At the RPBE//r2SCAN+rVV10 level, the removal of one surface atom as RuOF4(g) on Ru(0001), with a quarter layer of O in hcp hollows (2×2), after adsorbing 15.9 F per nm² (1.01 nm² cell) (remark: not checked against measurements; a rebuilt layer, which a real surface needn't reach; an upper bound) shows a lowest-energy removal cost among the sites examined, any ligands taken off the surface of 1.03 eV.
According to TASK, an O vacancy with added S near the interface of amorphous HfO2 on amorphous InGaZn4O7 (0.2 Å into the amorphous HfO2 from interface 1) (remark: one site in one model; a metastable level in HSE06; includes a wider rearrangement of the stack; the same calculation in HSE06 missed its lab check) has a (+4/+3) charge transition level above the VBM of amorphous InGaZn4O7 of 2.11 eV, a (+3/+2) charge transition level above the VBM of amorphous InGaZn4O7 of 0.91 eV, a (+2/+1) charge transition level above the VBM of amorphous InGaZn4O7 of 2.00 eV and a (+1/0) charge transition level above the VBM of amorphous InGaZn4O7 of 0.52 eV.